Simulation summary

Formula  Case  Functional  d$_{min}$(Cl_ads-Pt_surf) [Å]
Cl$_2$(ads) on clean Pt(111)  coverage 0.94 per nm², reacted: split into 2 × Cl (on Pt), 1 Cl-Cl bond opened  r2SCAN+rVV10  2.46